First-principles data

| Formula | Space group | System | Theory | Remark | Result |
|---|---|---|---|---|---|
| Cu2O(100) with 5.6 bridging OH per nm² (a model of copper's native oxide) | - | tetrakis(dimethylamido)molybdenum adsorbed, 1.43 nm² cell | r²SCAN+rVV10 | not checked against measurements | E_ads of the molecule (negative = bound) -1.12 eV |
| α-quartz SiO2 | - | vanadium-for-Si substitution, lowest-energy structure taken separately for each charge | DFT (r2SCAN) | not checked against measurements | Ω_rel at q = 0 10.3 Å³ |
| C at the Σ9 (111)/(-1-15)[1-10] asymmetric tilt grain boundary in fcc Cu | - | interstitial, 3.01 solute atoms/nm² | LAK + Landauer transport | the same calculation in r2SCAN missed its lab check on pure metals' clean boundaries; a lower structure may exist; may not be converged | ΔγGB (specific resistance change from the clean GB) 0.24 fΩ m²; AR 0.386 fΩ m²; average probability that an electron coming from the (111) grain is reflected 29.8 %; average probability that an electron coming from the (-1-15) grain is reflected 30.6 %; G/A (Landauer) 0.7823 ×10¹⁵ S/m² |
| beta-Si3N4 | P63/m | interstitial Ti, net spin 3 μB at charge +1 and 2 μB at charge 0 | DD-r²SCAN | one charge is never the lowest (negative U); such values missed their lab check | Franck–Condon shift dFC in charge state +1, from the geometry of charge state 0 0.93 eV; Huang–Rhys S of the final charge state +1 after a vertical transition at the geometry of charge state 0 15; effective phonon energy at charge +1, +1/0 configuration coordinate 52 meV; Franck–Condon shift dFC in charge state 0, from the geometry of charge state +1 0.58 eV; Huang–Rhys S of the final charge state 0 after a vertical transition at the geometry of charge state +1 11; effective phonon energy at charge 0, +1/0 configuration coordinate 40 meV |
| InGaZnO4 | P2/m, monoclinic | defect pair of a N-for-O substitution and an O vacancy defect, Ga and Zn ordered in rows, charge 0, spin 1/2, on the O site with 2 Ga and 2 Zn at a mean 1.99 Å and the O site with 2 Ga and 2 Zn at a mean 2.03 Å, about C1 symmetry, nucleus: Ga with 4 O at 1.90 to 2.07 Å, with the most spin | r²SCAN on HSE06 geometries | this charge is never the stable one | ⁶⁹Ga nuclear quadrupole coupling eQV_zz/h 26.1 MHz; integrated spin magnetization in the atom's Voronoi volume 0.295 electrons |
| Mo(110), with half a layer of O in threefold hollows (2×1) | - | O atom (bonded to C, and to 2 Mo of the surface) of intact adsorbed tricarbonyl(2,3-dimethylbutadiene)ruthenium, coverage 0.89 per nm² | RPBE ΔSCF on r²SCAN+rVV10 geometries | its lab check passed, but had no case like this; at best metastable, as a reacted form is lower | O 1s XPS peak position on a Fermi-referenced binding-energy scale calibrated with one measured line 531.29 eV |
| the reaction CCHCCH2O* → CCHCCHO* + H* on Ru(10-11) | - | - | harmonic transition-state theory on r²SCAN+rVV10//rev-vdW-DF2 | the same calculation in rev-vdW-DF2 missed its lab check on barriers | log10 of the forward rate constant in s⁻¹ at 200 °C 10.5; log10 of the forward rate constant in s⁻¹ at 300 °C 11.0; log10 of the forward rate constant in s⁻¹ at 400 °C 11.4; log10 of the reverse rate constant in s⁻¹ at 300 °C, per site at unit coverages 5.3 |
| gas-phase reaction Te(NHtBu)2 → Te(NH2)(NHtBu) + Me2C=CH2 | - | - | PBE0-D3(BJ) | not checked against measurements | molar enthalpy of reaction, Δ_rH_m, at 298 K 76.5 kJ mol⁻¹; entropy change of the reaction at 298 K and 1 bar 196 J/(mol K) |
| 4H-SiC | - | defect pair of a P-for-C substitution and a C vacancy defect, 4H polytype, charge 0, spin 1/2, on the hexagonal site of C and the quasi-cubic site of C, about Cs symmetry, nucleus: C with 4 Si at 1.88 to 1.92 Å, 1.92 Å from the atom with the most spin, mean of 2 alike | DD-PBE0 on HSE06 geometries | this charge is never the stable one | A_iso(¹³C) 31.8 MHz; axial component b of the carbon-13 hyperfine tensor (A∥ = a + 2b) 7.28 MHz; integrated spin magnetization in the atom's Voronoi volume 0.072 electrons |
| an isolated pair of neutral Sc and Y atoms | - | lowest electronic state found, relative to the separate atoms | scalar-relativistic r²SCAN | not checked against measurements | pair potential V(r) at r = 2 Å 0.550 eV; pair potential V(r) at r = 2.2 Å -0.516 eV; pair potential V(r) at r = 2.4 Å -0.959 eV |
| gadolinium-doped Hf0.5Zr0.5O2 in the polar Pca2_1 phase, Gd on 6.25% of cation sites with compensating V_O on 1.56% of O sites | - | (001) thin film under +2% biaxial strain, one quasirandom Hf15Zr15Gd2O63 supercell | r²SCAN+rVV10 | - | density ρ 7.981 g/cm^3; ω_eff of the polar phonons 280 cm^-1 |
| monoclinic HfO2 | - | Na-for-Hf substitution, overall spin moment 1 μB when the defect charge is 0, 0 μB when it is -1, metastable arrangement when it is -1 | DD-r²SCAN | one vibration describes it poorly; such values missed their lab check | Huang–Rhys S of the final charge state 0 after a vertical transition at the geometry of charge state -1 67; effective phonon energy at charge 0, 0/-1 configuration coordinate 20 meV; Huang–Rhys S of the final charge state -1 after a vertical transition at the geometry of charge state 0 50; effective phonon energy at charge -1, 0/-1 configuration coordinate 33 meV; full width at half maximum of the emission band at 0 K for electron capture at charge 0 0.46 eV |
| solid C8H18Si2 (SMILES C[Si](C)(C)C#C[Si](C)(C)C) | - | molecular crystal, space group P21/c, Z = 2 in the primitive cell | r²SCAN+rVV10//rev-vdW-DF2 | the same calculation in rev-vdW-DF2 missed its lab check on differences between like compounds; melting and decomposition are ignored; a very soft mode may overstate the entropy and pressure | log10 of the -25 °C saturation vapor pressure in Pa 0.6; log10 of the 25 °C saturation vapor pressure in Pa 3.2; log10 of the 75 °C saturation vapor pressure in Pa 5.0; sublimation temperature at 1 Torr vapor pressure 275 K |
| amorphous Ga-Zn mixed oxide with a molar Ga-to-Zn ratio of 1:2 | - | Zn atom (neighbours O at 1.91, 1.91 and 2.10 Å; nearest metal Zn at 2.77 Å; 2.08 Å from the defect) with the most spin in its sphere at an O vacancy (charge +1; the missing O was bonded to 4 Zn; nearest metals Zn at 1.8 Å, Zn at 2.0 Å, Zn at 2.1 Å, Ga at 2.9 Å and Zn at 3.0 Å) | HSE06 on r²SCAN geometries | not checked against measurements; a learned potential made the glass; the isotropic part lacks core polarization; this form is never the stable one in HSE06 | Fermi contact term a_iso for ⁶⁷Zn 194 MHz; smallest-magnitude ⁶⁷Zn A-tensor principal component 184 MHz; ⁶⁷Zn hyperfine principal value (intermediate in magnitude) 187 MHz; largest-magnitude ⁶⁷Zn A-tensor principal component 212 MHz |
| 2H-WS2 | P63/mmc | vacancy of S next to a vacancy of S, 2H polytype, at the measured lattice, charge 0 | DFT (r2SCAN) | the vacancy's electrons may be shared out unevenly | ⟨q_Bader⟩ over 3 W atoms at 1.6 Å from the defect centre 0.96 e; ⟨q_Bader⟩ over 12 S atoms at 3.4 Å from the defect centre -0.68 e; Q_S (Bader, single atom at r = 4.9 Å from the defect centre) -0.68 e |
| the reaction MoO2Cl2* → MoO2Cl* + Cl* on Si-terminated tetragonal MoSi2(112) precovered with 16.9 Si per nm² | - | 1.24 nm² cell | rev-vdW-DF2 | this method missed its lab check on clean surfaces' barriers; the layer has a lower arrangement that the search missed; the surface itself rearranges; counts from the reactant's rearranged layer | transition-state energy relative to the gas-phase reactant -1.97 eV; ETS(covered) − ETS(clean), both relative to the gas phase 0.80 eV |